formula  symmetry  functional  result
Cs2Hg3CdF12  R-3m  r²SCAN  mean Bader charge (Cs) 0.95 e; mean Bader charge (Hg) 1.51 e; mean Bader charge (Cd) 1.55 e; mean Bader charge (F) -0.67 e
Sc<sub>6</sub>IrSe<sub>2</sub>  P-62m, #189  r²SCAN  interband ε2 (0.5 eV) 59; interband ε2 (0.75 eV) 36; interband ε2 (1 eV) 28; interband ε2 (1.25 eV) 29; interband ε2 (1.5 eV) 25; interband ε2 (2 eV) 15
Hf<sub>2</sub>TaIr  P4/mmm, #123  r²SCAN  width of hyperbolic range 0.00 eV; mean interband ε2 from 800 to 2500 nm 47
Sr3GaN3  R3m  r²SCAN  electrons per atom (filled shells, Ga 4s) 0.9; band centre from the valence band top (filled shells, Ga 4s) -6.80 eV; electrons per atom (filled shells, Ga 4p) 1.5; band centre from the valence band top (filled shells, Ga 4p) -3.92 eV; electrons per atom (filled shells, N 2p) 4.6; band centre from the valence band top (filled shells, N 2p) -0.93 eV